Simulation summary

Within rev-vdW-DF2, SiF3I(ads) → SiF2I(ads) + F(ads) on Ni-terminated δ-Ni2Si(100) (axes b < a < c) (remark: DFT didn't follow the whole path) is found to have a breaking F-Si bond distance at the TS of 2.22 Å, a ν‡ (magnitude of the imaginary frequency, fixed slab) of 178 cm-1, a Bader charge on the adsorbate in the transition state (net) of -0.42 e and a ZPE correction to the forward barrier of -0.05 eV.
the surface reaction SiF_ads → F_ads + Si_ads on the mixed Co–Si termination of CoSi(100) was studied in rev-vdW-DF2, where its breaking F-Si bond distance at the TS equals 1.86 Å, its ν‡ (magnitude of the imaginary frequency, fixed slab) equals 135 cm-1, its Bader charge on the adsorbate in the transition state (net) equals -0.24 e and its ZPE correction to the forward barrier equals -0.04 eV.
Within rev-vdW-DF2, SiCl2F_ads → SiCl2_ads + F_ads on silicon-terminated NiSi2(111) is found to have a breaking F-Si bond distance at the TS of 1.85 Å, a ν‡ (magnitude of the imaginary frequency, fixed slab) of 90 cm-1, a Bader charge on the adsorbate in the transition state (net) of -0.45 e and a ZPE correction to the forward barrier of -0.04 eV.
the SiH3F* → SiH3* + F* step on the Si-terminated IrSi(011) slab (axes b < a < c) was studied in rev-vdW-DF2 (remark: it probably has a faster way to split), where its breaking F-Si bond distance at the TS equals 1.84 Å, its ν‡ (magnitude of the imaginary frequency, fixed slab) equals 256 cm-1, its Bader charge on the adsorbate in the transition state (net) equals -0.26 e and its ZPE correction to the forward barrier equals -0.02 eV.